Calculations on KSr2Ga6 [P6/mmm] with DFT (r2SCAN) yield a density of 4.39 g cm⁻³, a decomposition energy ΔEd (compound minus competing phases) of 56 meV/atom, a cohesive energy (E_coh) of 2.81 eV per atom and a total DOS at the Fermi energy of 0.40 per eV per atom. As measured, ZrV2 (Fd-3m) has a density of 6.4 g/cm³. Calculations on MgCu2-type ZrV2 with DFT (r2SCAN) yield a density of 6.28 g cm⁻³, a decomposition energy ΔEd (compound minus competing phases) of 63 meV/atom, a cohesive energy (E_coh) of 4.95 eV per atom and a total DOS at the Fermi energy of 1.42 per eV per atom. Calculations on Ni3TlGeS2 [R-3m] with r2SCAN+rVV10 yield a density of 7.98 g cm⁻³, a decomposition energy ΔEd (compound minus competing phases) of 112 meV/atom, a cohesive energy (E_coh) of 4.20 eV per atom and a total DOS at the Fermi energy of 0.59 per eV per atom. Experimentally, Hf2AlC (P63/mmc) has a density of 9.94 g/cm³ (theoretical density from lattice parameters). Calculations on 211 MAX phase Hf2AlC with DFT (r2SCAN) yield a density of 9.94 g cm⁻³, a decomposition energy ΔEd (compound minus competing phases) of 20 meV/atom, a cohesive energy (E_coh) of 6.75 eV per atom and a total DOS at the Fermi energy of 0.27 per eV per atom. Calculations on Rb2TiBr4F2 [I4/mmm] with r2SCAN+rVV10 yield a density of 3.77 g cm⁻³, a decomposition energy ΔEd (compound minus competing phases) of 34 meV/atom and a cohesive energy (E_coh) of 3.89 eV per atom. Calculations on BaAu2As4 [Fddd] with DFT (r2SCAN) yield a density of 7.41 g cm⁻³, a decomposition energy ΔEd (compound minus competing phases) of 21 meV/atom and a cohesive energy (E_coh) of 3.41 eV per atom. Experiment gives InTe (I4/mcm) a density of 6.29 g/cm³ (298 K). Calculations on indium monotelluride-II with r2SCAN+rVV10 yield a density of 6.79 g cm⁻³, a cohesive energy (E_coh) of 2.97 eV per atom and a total DOS at the Fermi energy of 0.445 per eV per atom. With DFT (r2SCAN), we obtain for Ga2SnTe3 [R3m] a density of 5.16 g cm⁻³, a decomposition energy ΔEd (compound minus competing phases) of 30 meV/atom and a cohesive energy (E_coh) of 2.98 eV per atom. Calculations on CaMg2GaN3 [P63/mmc] with DFT (r2SCAN) yield a density of 3.78 g cm⁻³, a decomposition energy ΔEd (compound minus competing phases) of 98 meV/atom and a cohesive energy (E_coh) of 4.05 eV per atom. With r2SCAN+rVV10, we obtain for SrBiO2Cl [I4mm] a density of 6.18 g cm⁻³, a decomposition energy ΔEd (compound minus competing phases) of 38 meV/atom and a cohesive energy (E_coh) of 4.53 eV per atom. With DFT (PBE), we obtain for ScWC2 [R-3m] a density of 9.40 g cm⁻³, a decomposition energy ΔEd (compound minus competing phases) of -72 meV/atom, a cohesive energy (E_coh) of 7.45 eV per atom and a total DOS at the Fermi energy of 0.42 per eV per atom. With DFT (PBE), we obtain for AgAuF9 [P1] a density of 4.20 g cm⁻³, a decomposition energy ΔEd (compound minus competing phases) of 56 meV/atom and a cohesive energy (E_coh) of 2.23 eV per atom. Calculations on Cs4Ge5Si4 [I4mm] with DFT (r2SCAN) yield a density of 3.53 g cm⁻³ and a cohesive energy (E_coh) of 3.26 eV per atom. Calculations on Cu2ZnAl3 [Cmcm] with DFT (r2SCAN) yield a density of 5.31 g cm⁻³, a decomposition energy ΔEd (compound minus competing phases) of 82 meV/atom, a cohesive energy (E_coh) of 3.44 eV per atom and a total DOS at the Fermi energy of 0.32 per eV per atom. With r2SCAN+rVV10, we obtain for AgPaSe3 [Cmcm] a density of 7.98 g cm⁻³, a decomposition energy ΔEd (compound minus competing phases) of -14 meV/atom and a cohesive energy (E_coh) of 4.69 eV per atom. With DFT (r2SCAN), we obtain for AuBi2I [R-3m] (no spin) a density of 9.42 g cm⁻³, a cohesive energy (E_coh) of 2.48 eV per atom and a total DOS at the Fermi energy of 0.30 per eV per atom. Calculations on rhombohedral NiF3 [R-3c] with DFT (PBE) yield a density of 4.22 g cm⁻³, a decomposition energy ΔEd (compound minus competing phases) of -88 meV/atom and a cohesive energy (E_coh) of 3.65 eV per atom. Calculations on Ga3Te2Se [C2/m] with DFT (r2SCAN) yield a density of 4.90 g cm⁻³ and a decomposition energy ΔEd (compound minus competing phases) of 18 meV/atom. With DFT (PBE), we obtain for TaNi4 [I4/m] a density of 11.39 g cm⁻³, a decomposition energy ΔEd (compound minus competing phases) of 38 meV/atom, a cohesive energy (E_coh) of 5.69 eV per atom and a total DOS at the Fermi energy of 1.34 per eV per atom. Calculations on sodium tetrathiotantalate [I-43m] with r2SCAN+rVV10 yield a density of 3.52 g cm⁻³, a decomposition energy ΔEd (compound minus competing phases) of 32 meV/atom and a cohesive energy (E_coh) of 4.31 eV per atom. With r2SCAN+rVV10, we obtain for CsRb3Cl4 [R-3m] a density of 3.59 g cm⁻³, a decomposition energy ΔEd (compound minus competing phases) of 8 meV/atom and a cohesive energy (E_coh) of 3.35 eV per atom. Calculations on HfTe2Se3 [Cmcm] with DFT (r2SCAN) yield a density of 5.99 g cm⁻³, a decomposition energy ΔEd (compound minus competing phases) of 55 meV/atom, a cohesive energy (E_coh) of 3.81 eV per atom and a total DOS at the Fermi energy of 0.06 per eV per atom. With DFT (r2SCAN), we obtain for La3Mn4Al4 [I4/mmm] a density of 4.87 g cm⁻³, a decomposition energy ΔEd (compound minus competing phases) of 43 meV/atom, a cohesive energy (E_coh) of 3.83 eV per atom and a total DOS at the Fermi energy of 0.40 per eV per atom. Calculations on Ni3Pt3Ge2Si [P-62m] (no spin) with DFT (r2SCAN) yield a density of 13.03 g cm⁻³, a cohesive energy (E_coh) of 5.28 eV per atom and a total DOS at the Fermi energy of 0.26 per eV per atom.